Computed values

[Y(C6H4O7)(H2O)5]- (solvent: water), dodecahedral, singlet, ligand bound by 1 alcohol O and 2 carboxyl O; ligand, in any protonation state: citrate / ωB97M-V/SMD//B3LYP-D4 with no outer waters / Y–O(ligand alcohol) Wiberg bond index: 0.55 / Wiberg bond order between yttrium and the coordinated carboxyl oxygen: 0.38 / Y–O_w Wiberg bond index (min): 0.27 / maximum Y–OH₂ Wiberg bond index: 0.29